- amorphous InGaZnO$_4$ (a-InGaZnO$_4$), O atom (bonded to 1 In and 2 Zn at 1.88 to 2.07 Å), quenched, defect-free, sample ID 5: HSE06 on r²SCAN geometries (remark: such values missed their lab check; a learned potential made the glass) C_Q(¹⁷O) 2.90 MHz
- gaseous GeH(NMe2)2⁻, singlet, anion of: bis(dimethylamido)hydridogermanium: ωB97X-D3(BJ) r(Ge-H) (center to ligand) 1.616 Å, r(Ge-N) (center to ligand) 1.949 Å, H-Ge-N bond angle 93 °, angle subtended at Ge by two N atoms 104 °
- H-covered Ru(0001) (θ = 1 ML, fcc sites), C atom (in C4H10AlO; bonded to H, O and 2 C) of reacted AlMe2(OiPr) (split into C4H10AlO (on Ru) and CH4 (with H from the slab, with no bond to the surface)), adsorbed at an areal density of 0.99/nm²: PBEsol ΔSCF on r²SCAN+rVV10 geometries (remark: its lab check passed, but had no case like this; other products may be lower) C 1s core-level binding energy relative to E$_F$ (calibrated against one experimental peak) 285.97 eV
- ZnCl$_2$ adsorbate on a hydroxylated In$_2$O$_3$(111) surface (bixbyite structure) with a bridging OH coverage of 3.4 per nm², adsorbed without dissociation, 0.56/nm²: ωB97M-V//r²SCAN+rVV10 (remark: not checked against measurements; a bond of the surface opens) adsorption energy (negative if bound) -2.42 eV
- amorphous Ga-Zn oxide (Ga:Zn = 5:1), O atom (neighbours Ga at 1.89 Å (which has 4 O), Ga at 1.94 Å (4 O), Zn at 2.01 Å (4 O); 2.6 Å from the defect) at an O vacancy holding one H (charge 0; as H on metal; the missing O was bonded to 3 Ga; nearest metals Ga at 1.6 Å, Ga at 1.7 Å, Ga at 1.9 Å, Zn at 3.2 Å and Ga at 3.3 Å): HSE06 on r²SCAN geometries (remark: a learned potential made the glass; this form is never the stable one in HSE06) spin-up minus spin-down s-electron count in the atomic PAW sphere 0.022 electrons, p-orbital spin population in the atom's PAW sphere 0.080 electrons
- the Σ33 (225)[1-10] symmetric tilt grain boundary in bcc Mo: LAK + Landauer transport (remark: the same calculation in r2SCAN missed its lab check) areal resistance 0.776 fΩ m², average electron reflection coefficient 47.5 %, G/A (Landauer) 0.6120 ×10¹⁵ S/m²
- α-cristobalite SiO$_2$(101) with 4.9 Q3 silanols per nm², etch step (*O)3Si(OH) + HCl(g) → (*O)3SiCl + H2O(g) (HCl replacing OH), 1.63 nm² slab cell: ωB97M-V//r²SCAN+rVV10 (remark: r2SCAN+rVV10 missed its lab check on barriers) activation energy E$_a$, referenced to the adsorbed state 0.90 eV, transition state energy with respect to the separated reactants 0.57 eV, transition-state energy relative to the adsorbed products 0.65 eV, effective barrier including desorption, defined as the largest rise from any state to a later state 0.90 eV
- 4H-silicon carbide, Ag replacing Si, 4H, Si(h) site, neutral charge state, 3 unpaired electrons: r²SCAN Ag displacement from the ideal lattice site 0.00 Å